First-principles data

## GaVO4 (space group I41md)
r²SCAN results
ε∞ (r2SCAN): 7.90